Relaxed structures from a DFT study of a Ga vacancy near the interface of Al2O3 on Ga-terminated GaAs(001)

They can include metastable forms and reference structures, such as a clean host or a free molecule. Learned potentials proposed many of the starting structures, and made any amorphous part.

A periodic cell (Al56As48Ga55H2O95, charge -1), relaxed in r2SCAN:
256
Lattice="11.3358 0 0 0 11.3358 0 -0.0466 0.1965 31.2178" pbc="T T T"
O 1.753 4.116 0.228
Ga 8.679 8.689 0.164
Ga 2.607 8.805 0.212
Ga 8.164 2.749 0.272
Ga 5.783 5.532 0.307
Ga 0.154 11.242 0.289
Ga 5.273 0.475 0.484
Ga 2.867 2.918 0.965
As 9.822 4.298 1.374
As 1.27 7.159 1.462
As 7.064 7.276 1.484
As 4.107 10.059 1.692
As 9.906 10.067 1.725
As 1.337 1.345 1.889
As 6.963 1.462 1.877
As 4.367 4.459 1.943
Ga 8.46 5.745 2.903
Ga 11.219 2.97 2.978
Ga 2.69 5.851 3.029
Ga 11.299 8.539 3.035
Ga 5.609 8.618 2.997
Ga 8.453 0.048 3.185
Ga 5.698 2.977 3.314
Ga 2.781 11.355 3.272
As 1.319 4.359 4.436
As 9.846 7.133 4.425
As 4.15 7.246 4.45
As 9.842 1.571 4.493
As 6.996 9.971 4.52
As 4.196 1.517 4.588
As 7.129 4.443 4.553
As 1.32 9.933 4.56
Ga 11.255 0.102 5.888
Ga 2.731 2.954 5.913
Ga 5.575 5.815 5.868
Ga 11.254 5.756 5.891
Ga 8.436 8.542 5.889
Ga 5.615 0.093 5.969
Ga 8.467 2.961 5.962
Ga 2.769 8.593 5.971
As 1.33 1.509 7.318
As 4.174 4.38 7.29
As 1.327 7.168 7.34
As 6.986 7.184 7.324
As 9.844 10.005 7.287
As 7.027 1.54 7.351
As 9.864 4.365 7.367
As 4.173 10.031 7.369
Ga 8.454 0.086 8.721
Ga 5.586 2.978 8.742
Ga 2.754 5.76 8.738
Ga 2.754 0.126 8.775
Ga 11.257 2.907 8.752
Ga 8.386 5.761 8.751
Ga 5.59 8.606 8.762
Ga 11.245 8.608 8.755
As 1.331 4.336 10.125
As 9.778 7.198 10.148
As 7.037 10.024 10.126
As 9.835 1.498 10.166
As 4.171 1.58 10.16
As 6.989 4.369 10.209
As 4.165 7.176 10.154
As 1.337 10.024 10.181
Ga 5.663 0.163 11.495
Ga 11.184 5.717 11.492
Ga 11.255 0.106 11.609
Ga 8.409 2.901 11.602
Ga 2.748 2.999 11.599
Ga 5.564 5.812 11.64
Ga 2.751 8.575 11.59
Ga 8.363 8.59 11.618
As 4.296 10.038 12.845
As 1.234 7.104 12.896
As 6.981 1.527 13.033
As 1.333 1.572 12.991
As 9.826 4.335 12.98
As 4.112 4.435 13.047
As 9.809 10.005 12.992
As 6.942 7.229 13.11
Ga 2.875 0.103 14.189
Ga 11.164 8.477 14.346
Ga 5.548 3.006 14.439
Ga 8.312 5.633 14.42
Ga 8.42 11.404 14.441
Ga 11.297 3.023 14.464
Ga 2.638 5.851 14.473
Ga 5.615 8.815 14.556
As 1.636 9.751 15.426
As 3.497 7.941 15.672
As 4.158 1.442 15.765
As 9.949 1.455 15.789
As 9.79 7.013 15.837
As 6.751 4.512 15.874
As 1.394 4.314 16.018
As 7.191 10.024 16.049
Ga 8.143 2.851 16.869
Ga 0.384 11.398 16.904
Ga 5.76 0.287 17.232
Ga 2.653 2.508 17.392
Ga 0.098 5.973 17.368
Ga 8.364 8.126 17.479
O 6.941 1.692 17.903
Ga 2.99 7.16 17.894
O 1.082 7.544 17.912
O 1.423 1.154 18.094
H 3.133 5.629 18.081
O 6.718 7.8 18.085
O 11.165 10.436 18.365
O 8.703 3.603 18.451
O 3.728 3.308 18.574
O 4.699 11.012 18.688
O 9.752 8.033 18.84
Al 0.247 8.788 18.897
O 11.236 5.093 19.004
O 4.136 7.968 19.147
O 1.998 9.854 19.428
Al 7.521 2.347 19.497
Al 1.061 11.36 19.55
Al 9.998 3.812 19.683
Al 6.072 7.676 19.706
Al 3.669 9.583 19.895
Al 5.214 0.507 20.123
Al 4.471 3.579 20.093
O 6.384 3.735 20.106
O 6.931 0.612 20.311
O 9.108 2.243 20.319
O 0.356 3.158 20.342
Al 1.253 4.81 20.287
O 7.626 6.858 20.325
O 1.883 6.579 20.384
Al 9.138 7.698 20.506
O 6.084 9.253 20.637
O 0.023 8.579 20.693
Al 7.263 5.201 20.814
O 5.254 6.26 20.77
O 10.903 11.289 20.759
O 4.498 1.975 20.856
O 9.097 4.8 20.917
Al 3.572 6.851 20.896
O 1.869 0.909 20.971
O 3.045 4.404 20.981
O 8.806 9.328 21.136
O 4.19 10.861 21.217
Al 7.39 10.432 21.27
Al 9.746 1.109 21.382
O 3.601 8.523 21.44
Al 0.593 7.076 21.544
Al 10.452 9.82 21.633
Al 0.926 2.209 21.677
O 0.377 5.245 21.809
Al 3.378 1.055 21.871
O 9.987 7.078 22.073
O 8.614 0.196 22.268
Al 5.008 9.314 22.296
Al 9.989 5.219 22.454
O 10.795 1.837 22.626
O 6.946 5.201 22.562
O 2.205 2.72 22.799
O 3.468 6.397 22.781
Al 3.008 4.482 22.855
O 6.485 10.361 22.905
Al 5.434 6.16 23.028
O 6.057 7.891 23.015
O 1.068 7.683 23.128
O 6.733 2.056 23.261
O 9.071 3.81 23.393
O 4.694 4.289 23.367
O 10.792 9.733 23.364
O 4.012 0.741 23.487
Al 7.279 3.749 23.506
Al 2.746 7.822 23.717
Al 7.688 0.337 23.787
O 3.779 9.351 23.771
Al 10.674 7.589 23.901
Al 9.906 2.418 24.047
O 10.629 5.801 24.092
Al 7.147 8.861 24.079
Al 5.359 1.575 24.237
O 1.519 0.718 24.29
O 2.165 4.425 24.502
Al 0.399 10.708 24.526
Al 1.623 2.597 24.608
O 8.259 10.173 24.603
Al 3.101 10.852 24.552
O 8.821 7.798 24.689
O 8.799 1.377 24.879
O 5.238 6.252 24.856
O 11.227 3.079 24.976
O 6.756 4.143 25.133
O 6.442 0.504 25.244
Al 4.942 4.448 25.182
O 1.757 9.779 25.154
O 4.611 2.644 25.392
O 2.384 7.178 25.444
Al 10.861 4.773 25.453
Al 9.507 9.374 25.529
O 11.052 8.175 25.618
O 6.117 8.927 25.604
O 10.591 10.797 25.854
Al 2.295 5.448 25.967
O 4.025 11.398 26.003
Al 5.781 7.263 26.177
Al 1.389 8.443 26.229
Al 7.81 1.145 26.443
O 2.067 2.321 26.392
O 9.373 5.078 26.382
Al 5.677 10.49 26.38
Al 8.913 7.078 26.504
Al 3.746 1.756 26.597
O 3.834 4.854 26.578
Al 7.543 4.531 26.664
O 0.68 5.219 26.715
O 7.28 6.451 26.681
O 7.943 2.779 27.065
O 8.858 8.885 27.107
O 4.629 7.197 27.517
Al 10.556 11.091 27.579
O 6.695 11.479 27.635
O 9.087 0.681 27.84
Al 0.889 2.295 27.767
O 2.124 8.967 27.783
O 6.113 4.491 27.855
O 4.872 9.804 27.867
O 0.728 0.547 28.021
O 10.695 3.147 27.998
O 9.885 6.885 28.01
Al 10.366 5.151 28.142
O 4.396 1.703 28.214
Al 4.574 5.502 28.209
Al 3.796 8.493 28.388
Al 9.034 2.647 28.46
O 11.021 9.684 28.511
Al 4.87 11.314 28.745
Al 9.659 8.536 28.761
O 8.697 4.481 28.872
Al 1.461 10.336 28.894
O 1.877 2.828 29.127
O 3.113 5.324 29.089
Al 7.709 11.449 29.237
Al 7.003 4.859 29.328
O 3.061 11.291 29.266
Al 3.17 1.719 29.518
O 0.143 5.368 29.562
O 5.748 6.073 29.716
O 8.437 9.832 29.72
Al 1.754 4.578 29.763
O 8.295 1.836 29.905
O 3.568 8.428 30.075
O 6.021 11.448 30.09
H 10.791 0.934 30.368
O 9.805 7.721 30.474
O 1.213 10.137 30.684
O 6.884 4.221 30.957
O 3.949 1.975 31.054
Ga 10.889 6.255 31.131

A periodic cell (Al56As48Ga55H2O95, charge -1), relaxed in r2SCAN:
256
Lattice="11.3358 0 0 0 11.3358 0 -0.0466 0.1965 31.2178" pbc="T T T"
O 1.76 4.126 0.228
Ga 8.68 8.693 0.163
Ga 2.605 8.808 0.205
Ga 8.161 2.756 0.273
Ga 5.78 5.539 0.311
Ga 0.152 11.243 0.288
Ga 5.271 0.478 0.484
Ga 2.868 2.922 0.964
As 9.826 4.298 1.37
As 1.275 7.158 1.461
As 7.07 7.276 1.485
As 4.11 10.056 1.686
As 9.911 10.063 1.727
As 1.341 1.343 1.885
As 6.967 1.459 1.876
As 4.371 4.456 1.946
Ga 8.466 5.741 2.9
Ga 11.222 2.966 2.974
Ga 2.695 5.848 3.029
Ga 11.305 8.534 3.036
Ga 5.614 8.616 2.993
Ga 8.457 0.043 3.185
Ga 5.704 2.972 3.315
Ga 2.786 11.35 3.267
As 1.327 4.349 4.434
As 9.854 7.122 4.424
As 4.161 7.239 4.447
As 9.852 1.563 4.491
As 7.003 9.961 4.519
As 4.204 1.506 4.586
As 7.14 4.435 4.551
As 1.332 9.924 4.559
Ga 11.266 0.092 5.885
Ga 2.739 2.941 5.911
Ga 11.262 5.743 5.89
Ga 5.588 5.808 5.864
Ga 8.444 8.527 5.887
Ga 5.623 0.08 5.967
Ga 8.477 2.95 5.959
Ga 2.782 8.582 5.969
As 1.342 1.493 7.32
As 7.041 1.524 7.345
As 4.188 4.369 7.28
As 1.341 7.151 7.334
As 7.002 7.165 7.33
As 9.858 9.987 7.279
As 9.879 4.347 7.368
As 4.187 10.014 7.372
Ga 8.469 0.066 8.711
Ga 5.6 2.966 8.727
Ga 2.766 5.739 8.731
Ga 11.26 8.591 8.746
Ga 2.765 0.104 8.777
Ga 11.271 2.889 8.756
Ga 8.407 5.74 8.76
Ga 5.605 8.586 8.765
As 4.188 1.569 10.145
As 1.354 4.311 10.127
As 4.169 7.155 10.15
As 9.816 7.173 10.148
As 7.065 10.003 10.121
As 9.852 1.466 10.164
As 7.007 4.333 10.209
As 1.343 10.001 10.183
Ga 5.686 0.155 11.467
Ga 11.227 5.699 11.505
Ga 11.266 0.081 11.623
Ga 8.428 2.857 11.605
Ga 2.76 2.96 11.603
Ga 5.571 5.781 11.617
Ga 2.751 8.547 11.594
Ga 8.406 8.572 11.608
As 4.294 10.051 12.793
As 1.264 7.075 12.943
As 1.348 1.535 13.015
As 7.01 1.468 13.045
As 9.863 4.29 12.959
As 4.133 4.395 13.038
As 9.853 9.96 13.023
As 6.969 7.196 13.052
Ga 2.886 11.385 14.219
Ga 5.559 2.955 14.416
Ga 8.349 5.606 14.356
Ga 11.178 8.42 14.427
Ga 5.592 8.771 14.429
Ga -0.018 2.999 14.485
Ga 2.656 5.768 14.505
Ga 8.451 11.338 14.473
As 1.685 9.7 15.507
As 3.618 7.843 15.621
As 4.151 1.439 15.771
As 9.957 1.426 15.808
As 6.789 4.478 15.798
As 9.722 6.963 15.834
As 7.11 9.957 16.033
As 1.364 4.33 16.062
Ga 8.151 2.843 16.869
Ga 0.405 11.385 16.931
Ga 5.749 0.287 17.223
Ga 2.638 2.542 17.383
Ga 0.081 6.069 17.417
Ga 8.177 8.038 17.431
Ga 4.674 7.026 17.624
O 0.957 7.602 17.801
O 6.938 1.682 17.894
H 4.416 5.528 17.896
O 1.442 1.173 18.101
O 6.479 7.522 18.114
O 11.247 10.431 18.412
O 8.685 3.605 18.453
O 3.71 3.323 18.58
O 4.72 10.985 18.708
O 9.386 8.017 18.793
Al 0.619 8.859 18.904
O 11.223 5.084 19.007
O 4.244 7.941 19.218
Al 7.527 2.341 19.491
O 2.072 9.892 19.458
Al 1.082 11.41 19.567
Al 10.008 3.799 19.669
Al 6.066 7.649 19.913
Al 3.763 9.593 19.873
Al 5.223 0.533 20.127
Al 4.457 3.6 20.095
O 6.386 3.744 20.105
O 6.936 0.637 20.31
O 9.127 2.224 20.291
O 0.358 3.15 20.339
Al 1.24 4.816 20.278
O 1.846 6.592 20.351
O 7.587 6.838 20.421
Al 9.095 7.731 20.487
O -0.028 8.548 20.589
O 6.121 9.289 20.647
Al 7.316 5.147 20.847
O 10.924 11.302 20.774
O 4.498 1.994 20.851
O 9.113 4.77 20.925
O 5.205 6.275 20.922
Al 3.517 6.891 20.87
O 1.882 0.928 20.987
O 3.023 4.419 20.965
O 8.803 9.347 21.186
O 4.219 10.884 21.226
Al 7.403 10.471 21.298
Al 9.757 1.117 21.391
O 3.607 8.559 21.425
Al 0.553 7.071 21.514
Al 10.475 9.806 21.591
Al 0.93 2.229 21.691
O 0.379 5.237 21.818
Al 3.392 1.072 21.878
O 9.982 7.079 22.049
O 8.595 0.247 22.278
Al 4.988 9.353 22.327
Al 9.994 5.221 22.46
O 10.797 1.854 22.634
O 6.953 5.191 22.576
O 2.201 2.746 22.809
Al 2.972 4.525 22.848
O 3.391 6.423 22.776
O 6.474 10.393 22.92
Al 5.409 6.173 22.962
O 6.046 7.922 23.005
O 1.034 7.716 23.09
O 6.721 2.073 23.273
O 4.662 4.321 23.341
O 10.794 9.759 23.331
O 9.072 3.82 23.41
O 4.007 0.751 23.493
Al 7.281 3.756 23.531
Al 2.705 7.836 23.715
Al 7.678 0.361 23.8
O 3.749 9.368 23.771
Al 10.656 7.61 23.885
Al 9.906 2.426 24.058
O 10.621 5.822 24.091
Al 7.144 8.877 24.075
Al 5.348 1.59 24.248
O 1.511 0.737 24.294
O 2.145 4.447 24.51
Al 0.385 10.726 24.51
Al 1.62 2.62 24.614
O 8.253 10.193 24.604
Al 3.082 10.872 24.56
O 8.806 7.816 24.678
O 5.219 6.276 24.818
O 8.79 1.396 24.891
O 11.222 3.093 24.986
O 6.729 4.154 25.142
Al 4.917 4.479 25.152
O 1.737 9.797 25.152
O 6.433 0.526 25.256
O 4.582 2.669 25.379
O 2.35 7.196 25.44
Al 10.849 4.79 25.451
Al 9.495 9.387 25.531
O 11.034 8.196 25.604
O 6.106 8.944 25.595
O 10.581 10.812 25.845
Al 2.279 5.468 25.973
O 4.016 11.416 26.004
Al 5.762 7.274 26.149
Al 1.366 8.464 26.229
O 2.059 2.339 26.399
O 9.358 5.091 26.378
Al 5.669 10.503 26.38
Al 7.802 1.16 26.453
Al 8.896 7.087 26.499
Al 3.739 1.777 26.597
O 3.829 4.882 26.567
Al 7.524 4.545 26.665
O 0.662 5.237 26.722
O 7.261 6.463 26.665
O 7.932 2.795 27.073
O 8.844 8.894 27.104
O 4.623 7.212 27.505
Al 10.55 11.105 27.571
O 6.688 11.49 27.641
O 9.081 0.691 27.84
Al 0.882 2.308 27.771
O 2.116 8.982 27.778
O 6.106 4.505 27.863
O 4.864 9.818 27.863
O 0.721 0.559 28.021
O 10.689 3.16 28.001
O 9.875 6.897 28.003
Al 10.366 5.165 28.138
O 4.393 1.719 28.213
Al 4.571 5.518 28.203
Al 3.79 8.505 28.379
Al 9.027 2.665 28.464
O 11.014 9.694 28.498
Al 4.869 11.328 28.742
Al 9.653 8.547 28.756
O 8.694 4.497 28.879
Al 1.457 10.349 28.89
O 1.872 2.837 29.131
O 3.108 5.334 29.08
Al 7.707 11.458 29.239
Al 6.999 4.873 29.333
O 3.057 11.304 29.263
Al 3.168 1.73 29.517
O 0.143 5.379 29.561
O 5.744 6.088 29.721
O 8.435 9.841 29.722
Al 1.753 4.589 29.763
O 8.293 1.846 29.907
O 3.563 8.432 30.066
O 6.018 11.456 30.09
H 10.783 0.936 30.372
O 9.806 7.728 30.47
O 1.209 10.138 30.678
O 6.88 4.228 30.961
O 3.95 1.98 31.054
Ga 10.887 6.263 31.128

A periodic cell (Al56As48Ga55H2O95, charge -2, net moment 1 μB), relaxed in r2SCAN:
256
Lattice="11.3358 0 0 0 11.3358 0 -0.0466 0.1965 31.2178" pbc="T T T"
O 1.756 4.123 0.221
Ga 8.677 8.692 0.158
Ga 2.606 8.808 0.202
Ga 8.159 2.759 0.273
Ga 5.779 5.541 0.309
Ga 0.149 11.239 0.286
Ga 5.269 0.479 0.481
Ga 2.864 2.922 0.96
As 9.825 4.299 1.368
As 1.274 7.159 1.459
As 7.07 7.275 1.484
As 4.108 10.056 1.685
As 9.907 10.06 1.725
As 1.338 1.341 1.88
As 6.964 1.459 1.874
As 4.369 4.455 1.942
Ga 8.465 5.739 2.905
Ga 11.22 2.963 2.977
Ga 2.693 5.844 3.031
Ga 11.303 8.533 3.039
Ga 5.612 8.613 2.996
Ga 8.453 0.041 3.187
Ga 5.699 2.97 3.317
Ga 2.78 11.35 3.268
As 1.326 4.344 4.433
As 9.853 7.121 4.425
As 4.162 7.233 4.446
As 9.848 1.56 4.49
As 7.001 9.957 4.519
As 4.2 1.503 4.587
As 7.136 4.432 4.551
As 1.326 9.925 4.56
Ga 11.258 0.091 5.898
Ga 2.735 2.935 5.921
Ga 11.263 5.74 5.894
Ga 5.586 5.801 5.878
Ga 8.442 8.524 5.897
Ga 5.618 0.074 5.971
Ga 8.472 2.947 5.963
Ga 2.78 8.577 5.966
As 1.337 1.49 7.329
As 7.036 1.517 7.342
As 4.184 4.359 7.29
As 1.344 7.149 7.33
As 7.003 7.16 7.338
As 9.852 9.984 7.289
As 9.877 4.343 7.364
As 4.182 10.004 7.367
Ga 8.454 0.063 8.727
Ga 5.594 2.946 8.741
Ga 2.763 5.737 8.743
Ga 2.756 0.085 8.784
Ga 11.264 2.893 8.771
Ga 8.415 5.735 8.771
Ga 5.595 8.579 8.776
Ga 11.269 8.589 8.754
As 4.177 1.538 10.147
As 1.341 4.325 10.136
As 9.832 7.172 10.149
As 7.039 10.003 10.131
As 9.847 1.46 10.166
As 7.008 4.322 10.2
As 4.163 7.15 10.16
As 1.345 9.989 10.2
Ga 5.638 0.115 11.518
Ga 11.259 0.076 11.638
Ga 2.738 2.936 11.583
Ga 8.423 2.85 11.614
Ga 11.246 5.731 11.554
Ga 5.575 5.766 11.618
Ga 2.752 8.533 11.635
Ga 8.416 8.578 11.591
As 4.273 10.007 12.879
As 1.342 1.534 13.011
As 6.998 1.455 13.043
As 4.134 4.344 12.992
As 9.859 4.291 12.959
As 1.29 7.084 13.017
As 7.007 7.182 13.012
As 9.841 9.954 13.019
Ga 2.805 11.346 14.271
Ga 5.544 2.941 14.412
Ga 8.342 5.604 14.36
Ga 11.295 2.992 14.486
Ga 2.747 5.72 14.514
Ga 11.206 8.495 14.479
Ga 5.63 8.665 14.459
Ga 8.443 11.344 14.473
As 3.785 7.638 15.649
As 1.557 9.825 15.65
As 4.127 1.427 15.76
As 9.863 1.495 15.821
As 6.726 4.519 15.784
As 9.732 6.964 15.821
As 1.369 4.317 16.038
As 7.123 9.946 16.029
Ga 0.28 0.116 16.924
Ga 8.082 2.895 16.858
Ga 5.736 0.276 17.193
Ga 2.601 2.523 17.366
Ga 0.09 6.052 17.398
Ga 8.23 8.051 17.433
Ga 4.816 6.874 17.628
O 0.921 7.59 17.825
O 6.895 1.695 17.895
O 1.379 1.205 18.103
O 6.56 7.516 18.14
H 4.622 5.445 18.199
O 11.192 10.469 18.435
O 8.657 3.614 18.458
O 3.664 3.281 18.583
O 4.721 10.951 18.689
O 9.432 8.056 18.811
Al 0.551 8.878 18.876
O 11.223 5.064 18.996
O 4.286 7.909 19.197
O 2.049 9.893 19.427
Al 7.523 2.346 19.48
Al 1.071 11.417 19.544
Al 10.002 3.795 19.66
Al 3.744 9.569 19.814
Al 6.095 7.657 19.913
Al 5.239 0.509 20.094
Al 4.455 3.585 20.066
O 6.383 3.745 20.112
O 6.948 0.626 20.301
O 9.129 2.218 20.278
Al 1.243 4.806 20.267
O 1.862 6.577 20.34
O 0.352 3.147 20.351
O 7.615 6.844 20.439
Al 9.115 7.745 20.497
O -0.014 8.558 20.601
O 6.149 9.288 20.655
O 4.517 1.974 20.825
Al 7.315 5.153 20.848
Al 3.544 6.89 20.816
O 10.938 11.314 20.804
O 9.115 4.761 20.931
O 5.236 6.287 20.948
O 1.893 0.927 20.977
O 3.038 4.411 20.957
O 8.819 9.356 21.208
O 4.23 10.865 21.201
Al 7.416 10.477 21.3
Al 9.759 1.125 21.392
O 3.605 8.554 21.393
Al 0.579 7.075 21.5
Al 10.494 9.812 21.601
Al 0.935 2.218 21.69
Al 3.414 1.045 21.84
O 0.39 5.245 21.813
O 9.995 7.083 22.054
O 8.596 0.263 22.284
Al 4.988 9.356 22.291
Al 10.006 5.226 22.453
O 10.797 1.861 22.641
O 6.96 5.198 22.583
O 2.187 2.765 22.811
Al 2.976 4.529 22.834
O 3.4 6.421 22.766
Al 5.41 6.182 22.945
O 6.474 10.403 22.92
O 6.04 7.934 23.008
O 1.044 7.72 23.084
O 6.725 2.081 23.272
O 4.663 4.315 23.339
O 10.794 9.756 23.346
O 9.077 3.828 23.422
O 4.006 0.758 23.473
Al 7.286 3.764 23.531
Al 2.718 7.832 23.692
O 3.742 9.375 23.745
Al 7.675 0.372 23.798
Al 10.667 7.614 23.873
Al 9.908 2.431 24.06
O 10.63 5.826 24.09
Al 7.133 8.897 24.065
Al 5.342 1.603 24.232
O 1.513 0.743 24.288
O 2.15 4.457 24.51
Al 0.389 10.734 24.512
Al 3.083 10.878 24.54
Al 1.621 2.631 24.603
O 8.247 10.203 24.609
O 8.81 7.824 24.676
O 5.22 6.278 24.812
O 8.789 1.404 24.896
O 11.224 3.096 24.994
O 6.727 4.154 25.144
Al 4.914 4.484 25.142
O 1.742 9.811 25.157
O 6.427 0.539 25.254
O 4.578 2.673 25.373
Al 10.853 4.794 25.447
O 2.361 7.203 25.431
Al 9.499 9.392 25.517
O 11.041 8.197 25.601
O 6.102 8.951 25.592
O 10.582 10.818 25.844
Al 2.283 5.477 25.965
O 4.014 11.419 25.991
Al 5.763 7.278 26.139
Al 1.374 8.468 26.217
Al 7.798 1.167 26.449
O 2.058 2.341 26.393
O 9.361 5.093 26.378
Al 5.665 10.511 26.37
Al 8.899 7.096 26.487
Al 3.736 1.777 26.586
O 3.831 4.888 26.567
Al 7.524 4.551 26.661
O 0.665 5.244 26.721
O 7.264 6.469 26.659
O 7.93 2.8 27.077
O 8.851 8.904 27.098
O 4.628 7.217 27.502
Al 10.546 11.106 27.568
O 6.684 11.495 27.638
O 9.078 0.694 27.841
Al 0.881 2.31 27.762
O 2.115 8.983 27.775
O 6.11 4.512 27.864
O 4.861 9.825 27.856
O 0.718 0.562 28.018
O 10.688 3.163 28.001
O 9.873 6.902 27.998
Al 10.367 5.172 28.131
O 4.391 1.72 28.204
Al 4.574 5.524 28.198
Al 3.79 8.51 28.372
Al 9.027 2.671 28.465
O 11.014 9.699 28.5
Al 9.652 8.551 28.749
Al 4.871 11.334 28.735
O 8.698 4.502 28.882
Al 1.456 10.351 28.885
O 1.872 2.841 29.122
O 3.118 5.335 29.085
Al 7.707 11.461 29.233
Al 7.003 4.88 29.333
O 3.055 11.308 29.257
Al 3.167 1.734 29.509
O 0.146 5.385 29.555
O 5.75 6.097 29.72
O 8.431 9.841 29.716
Al 1.755 4.592 29.757
O 8.292 1.849 29.906
O 3.564 8.436 30.06
O 6.017 11.459 30.086
H 10.776 0.927 30.368
O 9.804 7.73 30.464
O 1.211 10.14 30.674
O 3.948 1.981 31.047
O 6.877 4.229 30.957
Ga 10.887 6.264 31.125
